DFT results

Crystal; Space group; Case; Functional; Remark; Result
antipolar Pbca phase of Hf0.5Zr0.5O2 with 12.5% cation-site Gd and 6.25% anion-site F substitution; -; fully relaxed, single Hf14Zr14Gd4O60F4 SQS; HSE06 on r2SCAN+rVV10 geometries; "not checked against measurements; 4f levels left out"; "highest filled level relative to the polar Pca21 phase's (aligned at the anions) -0.04 eV; lowest empty level relative to the polar Pca21 phase's (aligned at the anions) -0.12 eV"
gas-phase ion-pair formation e⁻ + InCl2(hfac) → InCl2⁺ + hfac⁻ + e⁻; -; hfac: hexafluoroacetylacetonato; ωB97M-V//ωB97X-D3(BJ); not checked against measurements; thermochemical threshold energy at 0 K 7.87 eV
fluorinated (-111) surface of monoclinic HfO2 with 18.3 F atoms per nm²; -; "reaction Hf(N2H4)* + 4 F* → Hf vacancy + HfF4(N2H4)(g) at a top Hf atom (originally bonded to 6 F; already out on the surface, 6.3 Å from its lattice site), on a reconstructed surface, cell area 1.31 nm²"; HSE06-D3(BJ)//r2SCAN+rVV10; "not checked against measurements; the surface has many rebuilt forms, and lower ones may exist; the surface is metastable, as it has a lower form"; desorption energy of the etch product 2.84 eV
Si(100)-(2×1), with one H on each dimer atom; -; "band of the antisymmetric deformation of CH3 bonded to C (mixed with the C-O stretch of O bonded to C and Ir; 9 modes per cell) at the reacting site after the step Si-H* + Ir(acac)3 → Si-Ir(acac)2* + Hacac, 1.2 nm² cell"; rev-vdW-DF2; "not checked against measurements; the product may have lower forms"; infrared intensity (per cell, field normal to the surface) 29 km/mol
surface reaction CH3CH2I_ads → CH3CHI_ads + H_ads on Rh(111) with 9.9 × 10¹⁴ cm⁻² of preadsorbed F; -; in-plane cell area 1.01 nm²; harmonic transition-state theory on optB88-vdW//rev-vdW-DF2; the same calculation in rev-vdW-DF2 missed its lab check on clean surfaces' barriers; "log10 of the forward rate constant in s⁻¹ (200 °C) 4.3; log10 of the forward rate constant in s⁻¹ (300 °C) 5.7; log10 of the forward rate constant in s⁻¹ (400 °C) 6.7"
In-Ga-Zn oxide (amorphous, 1:3:6 metal atomic ratio); -; "O atom (neighbours Ga at 1.90 Å (which has 4 O), Zn at 1.99 Å (4 O), Zn at 2.07 Å (4 O), Zn at 2.10 Å (4 O); 2.2 Å from the defect) at an O vacancy (charge +2; the missing O was bonded to 2 Ga and 1 Zn; nearest metals Ga at 2.0 Å, Zn at 2.5 Å, Zn at 3.1 Å, Ga at 3.2 Å and Zn at 3.4 Å), broadening width 1 eV, energies corrected to reproduce the experimental peak in ZnO"; r2SCAN with a full core hole; "such values missed their lab check; a learned potential made the glass; includes a lasting rearrangement of the glass"; "onset of the O K-edge absorption (where the cross-section reaches 0.25 Mb) 532.26 eV; centroid of the O K-edge absorption (over 528 to 548 eV) 538.70 eV; peak energy of the O K-edge absorption (1st of 3 peaks) 533.8 eV; peak energy of the O K-edge absorption (2nd of 3 peaks) 535.4 eV; peak energy of the O K-edge absorption (3rd of 3 peaks) 545.5 eV"
Cu interstitial near the SiO2/Si3N4 interface; -; 0.5 Å into the amorphous SiO2 from interface 2, bonded to 2 N + 2 O at charge +2, bonded to 1 N + 1 O + 2 Si at charge -1; TASK; "one site in one model; one charge is only metastable; its depth differs with its charge; the same calculation in HSE06 missed its lab check"; transition level above valence band of amorphous Si3N4 (+2/+1) -0.69 eV
HfO2(-111) (monoclinic, hydroxylated, 2.3 terminal OH + 2.3 bridging OH + 2.3 H2O per nm²); -; "N atom (in C6H18N3Sn; bonded to 2 C and Sn, and to Hf of the surface) of the adsorbed product of the step O-H* + Sn(NMe2)4 → O-Sn(NMe2)3* + HNMe2, θ = 0.76 nm⁻²"; HSE06 ΔSCF on r2SCAN+rVV10 geometries; "its lab check passed, but had no case like this; the product may have lower forms"; core-level N 1s binding energy (from the vacuum level of the adsorbate-free surface, calibrated to one measured line) 403.11 eV
zinc blende AlN co-doped with 4.17% Sr and 4.17% Ti on the cation sites; -; fully relaxed, single Al44Sr2Ti2N48 SQS; LDA; not checked against measurements; lattice constant a 4.395 Å
α-cristobalite SiO2(101) with a single-silanol density of 4.9 nm⁻²; -; "reaction O-WF5* + MeNH2 → O-WF4(NHMe)* + HF (co-reactant's ligand exchange; following O-H* + WF6 → O-WF5* + HF; the grafted W is bonded to one O of the surface), in-plane supercell area of 1.63 nm²"; transition-state theory on HSE06-D3(BJ)//r2SCAN+rVV10; "r2SCAN+rVV10 missed its lab check on barriers; a higher saddle may lie on the way"; "log10 of the rate constant of crossing the barrier in s⁻¹ (from the adsorbed state, 300 °C) 6.8; log10 of the rate constant of crossing the barrier in s⁻¹ (from the adsorbed state, 400 °C) 7.9"
a-Si3N4 whose surface holds 4.3 F and 4.3 NH per nm²; -; reacted acetic acid (split into C2H3O2 (on Si) and H (on N)), θ = 0.86 nm⁻²; r2SCAN on r2SCAN+rVV10 geometries; "one small patch, and a learned potential made the glass; the surface is metastable, as it has a lower form; other products may be lower"; shift of the vacuum level by the adsorbate (relative to the adsorbate-free surface) -0.20 eV
theta-Al2O3; C2/m, #12; point defect Be_i, lowest-energy structure on the migration pathway; PBEsol; "a rival form or path lies close; not checked against measurements"; "lowest principal value of the elastic dipole (positive if it expands the crystal) (charge +2, Fermi level at the valence band top) -0.4 eV; middle principal value of the elastic dipole (positive if it expands the crystal) (charge +2, Fermi level at the valence band top) 5.7 eV; highest principal value of the elastic dipole (positive if it expands the crystal) (charge +2, Fermi level at the valence band top) 12.3 eV"
O vacancy near the interface of HfO2/SiO2 on Si(001) (model 2); -; 2.0 Å into the amorphous HfO2 from interface 3, the second SiO2/HfO2 interface, bonded to 3 hafnium atoms; HSE06; "one site in one model; one charge is only metastable; the glass itself may hold the carrier; the defect moves or rebonds away from this site; a lower structure may be missing; this method missed its lab check"; "transition level above valence band of Si (+2/0) 1.83 eV; transition level below conduction band of Si (+2/0) -0.71 eV; transition level above valence band of amorphous HfO2 (+2/0) 4.72 eV; transition level below conduction band of amorphous HfO2 (+2/0) 0.83 eV; transition level above valence band of amorphous SiO2 (+2/0) 5.42 eV; transition level below conduction band of amorphous SiO2 (+2/0) 2.05 eV"
surface reaction Si3H8* → SiH3SiHSiH3* + H* over PtSi(011), Si-terminated, axes b < a < c, with a preadsorbed F density of 5.1 per nm²; -; in-plane cell area 1.58 nm²; harmonic transition-state theory on r2SCAN+rVV10//rev-vdW-DF2; the same calculation in rev-vdW-DF2 missed its lab check on clean surfaces' barriers; log10 of the backward rate constant in s⁻¹ (300 °C, per site at unit coverages) 9.6
ScAl; Pm-3m, #221; freestanding 1.07-nm-thick (111)-oriented thin film, conduction along [1-21] at 300 K, 11 layers of atoms, each face ending in aluminum; RPBE on rescaled r2SCAN geometries; not checked against measurements; "ballistic conductance per width (Fermi level shifted by -0.2 eV) 3.52 G₀/nm; ballistic conductance per width (Fermi level shifted by -0.1 eV) 3.75 G₀/nm; ballistic conductance per width (Fermi level shifted by +0.1 eV) 3.69 G₀/nm; ballistic conductance per width (Fermi level shifted by +0.2 eV) 1.89 G₀/nm"
aqueous-phase Si–N bond scission in the SiCN cluster model Si(CH3)2(NH2)-NHSiH3 by HF in the presence of HCl; -; associative mechanism, 3 additional explicit waters, preformed etchant complex at 1 mol/L; LC-ωPBE-D3(BJ)/SMD//B3LYP-D4; "this method missed its lab check; in ωB97M-V/SMD it lies below a neighboring minimum, so is no barrier from that side"; Gibbs energy of the second transition state relative to the separated reactants (H transfer, 25 °C) -41.2 kJ/mol
reaction 7 Al(CH3CH(CH2)CH3)3(g) + ZrF4(g) → ZrAl3(s) + 4 Al(CH3CH(CH2)CH3)2F(g) + 13/2 CH3CH(CH3)CH3(g) + 13/2 CH3C(CH2)CH3(g); -; -; rev-vdW-DF2; this method missed its lab check, putting depositions too far uphill; "electronic reaction energy -1.32 eV; reaction free energy with each gas at 1 bar (200 °C) -8.26 eV; reaction free energy with each gas at 1 bar (300 °C) -9.64 eV; reaction free energy with each gas at 1 bar (400 °C) -10.99 eV"
wurtzite AlN; P63mc; Hf on Al's site next to O on N's site, charge +1, spin 1/2, about C1 symmetry, nucleus: Al with 4 N at 1.88 to 1.90 Å, 5.32 Å from the atom with the most spin; HSE06; the isotropic part lacks core polarization; "principal ²⁷Al hyperfine value (smallest in size) 23.2 MHz; principal ²⁷Al hyperfine value (middle in size) 23.4 MHz; principal ²⁷Al hyperfine value (largest in size) 28.3 MHz"
Cl migration along the Σ9 (114)[1-10] symmetrical tilt grain boundary in fcc Cu; -; -; PBEsol; the same calculation in r2SCAN missed its lab check; segregation energy from its most stable site in bulk Cu (negative if bound) -0.49 eV
Si3Ge (P-4m2) with Sb on 1.04% of the Si sites (3.8×10²⁰ cm⁻³); -; ordered alloy, periodic array of neutral dopants, site beside 2 Si and 2 Ge, at the undoped r2SCAN lattice, a competing form, moved to the site beside 4 Si, site symmetry -42m; r2SCAN; not checked against measurements; "energy relative to the preferred form with site symmetry mm2 0.09 eV; mean nearest-neighbor distance of Sb 2.563 Å; displacement of Sb from the lattice site 0.00 Å"
TiSi2; Fddd; Ir migration by the vacancy mechanism, starting from Ir on Si's site and a vacancy of Si, whose lowest pair has Ir moved to Ti's site, axes a < b < c; r2SCAN; "not checked against measurements; activation energies built on it missed their lab check"; "migration barrier (in all three dimensions) 1.36 eV; top of the highest hop in which the guest moves (above the lowest guest-vacancy pair) 1.36 eV"
Al(EtCp)Cl2 adsorbed on Al-terminated NiAl(100); -; -; detailed balance with unit sticking on r2SCAN+rVV10//rev-vdW-DF2; "the same calculation in rev-vdW-DF2 missed its lab check on binding energies; an adsorbate's ring lies on the surface, and has nearly left its metal"; "log10 of the desorption rate constant in s⁻¹ (200 °C) -19.1; log10 of the desorption rate constant in s⁻¹ (300 °C) -12.5; log10 of the desorption rate constant in s⁻¹ (400 °C) -8.0"
CH3CHOH* on CH2CHCH2-precovered Ru(0001), 2.9 CH2CHCH2 nm⁻²; -; in-plane cell area 1.02 nm²; rev-vdW-DF2; this method missed its lab check on clean surfaces; "formation energy (against CH4(g), H2O(g) and H2(g)) 1.43 eV; change in adsorption energy from the clean surface (positive if weaker) 0.20 eV"
In-Ga-Zn oxide (amorphous, 5:1:6 metal atomic ratio); -; "Zn atom (bonded to 3 O and 1 H; to 4 O without the defect; 1.74 Å from the defect) at an O vacancy holding two H (charge 0; as two H on metals; the missing O was bonded to 4 Zn; nearest metals Zn at 1.9 Å, Zn at 1.9 Å, Zn at 1.9 Å, Zn at 2.2 Å and Ga at 3.5 Å)"; LAK on r2SCAN geometries; "such values missed their lab check; a learned potential made the glass"; quadrupole coupling C_Q of ⁶⁷Zn -21.0 MHz
NbN; P-6m2; Cl trapped at a vacancy of Nb, Cl next to 6 N and 8 Nb, including the vacancy's formation, Cl taken from Cl2 gas, removed Nb referred to the pure element; PBEsol on rescaled r2SCAN geometries; not checked against measurements; "solution energy (without zero-point energy) 6.43 eV; solution energy (with zero-point energy from r2SCAN) 6.46 eV"
Ge dangling bond back-bonded to three Ge atoms near the GeO2/Ge(001) interface; -; 0.9 Å into the Ge from interface 1, total charge 0, reaction: Ge-F + H2O → Ge-OH + HF; r2SCAN + transition-state theory with a kT/h prefactor; "one path at one site in one model; HSE06 and r2SCAN have different tops; not checked against measurements"; "log10 of the zero-point-corrected forward rate per second (at 125 °C) 1.4; log10 of the zero-point-corrected forward rate per second (at 400 °C) 6.4; log10 of the zero-point-corrected reverse rate per second (at 125 °C) 3.8; log10 of the zero-point-corrected reverse rate per second (at 400 °C) 7.7"
reaction NH3* + O* → NH2* + OH* on the Ir(100) surface; -; -; harmonic transition-state theory on RPBE//rev-vdW-DF2; -; log10 of the backward rate constant in s⁻¹ (300 °C, per site at unit coverages) 6.5
SiHF adsorbed on Co/Si-terminated CoSi2(110); -; -; rev-vdW-DF2; -; "shortest bond from adsorbate Si to surface Co 2.23 Å; shortest bond from adsorbate Si to surface Si 2.40 Å; F-Si bond length within the adsorbate 1.62 Å; Si-H bond length within the adsorbate 1.49 Å"
In-Ga-Zn oxide (amorphous, 2:1:2 metal atomic ratio); -; "O atom (bonded to 1 Ga and 3 Zn; 2.43 Å from the defect) at an O vacancy holding one H (charge -1; as H on metal; the missing O was bonded to 2 In and 2 Zn; nearest metals In at 2.0 Å, Zn at 2.0 Å, In at 2.1 Å, Zn at 2.3 Å and Ga at 3.4 Å)"; HSE06 on r2SCAN geometries; "such values missed their lab check; a learned potential made the glass; it may ionize in a larger cell; metals trap two of the electrons, and in HSE06 such forms are almost never as stable as charge +1; the sign means little, as η is near 1"; quadrupole coupling C_Q of ¹⁷O -2.37 MHz
m-ZrO2; -; (Sc_Zr–Ti_Zr) defect complex, charge 0, spin 1/2, about C1 symmetry, nucleus: Sc with 7 O at 2.12 to 2.34 Å, part of the defect, 2.19 Å from the atom with the most spin; r2SCAN on HSE06 geometries; "not checked against measurements; a lower, rearranged state exists"; quadrupole coupling eQVzz/h of ⁴⁵Sc 15.7 MHz
4H-SiC; P6_3mc, #186; (Mg_Si–Mg_Si) defect complex, 4H polytype, charge 0, spin 2, on the hexagonal site of Si and the quasi-cubic site of Si, about C1 symmetry, nucleus: C with 3 Si at 1.82 to 1.84 Å and 1 Mg at 2.08 Å, 3.21 Å from the atom with the most spin; PBEsol on HSE06 geometries; "a state with opposed spins is lower; the ground state is unsure"; "isotropic ¹³C hyperfine coupling a 4.92 MHz; axial ¹³C hyperfine coupling b (A∥ = a + 2b) 4.33 MHz; net spin on the atom (in its Voronoi cell) 0.203 electrons"
V_OH defect (one H inside an O vacancy) in a-In-Al-Zn-O with In:Al:Zn = 3:1:2; -; q = 0, d(H–Zn) = 1.70 Å, d(H–In) = 2.05, 2.40 Å, nearest H···O = 2.67 Å; r2SCAN; a learned potential made the glass; Bader charge of H -0.47 e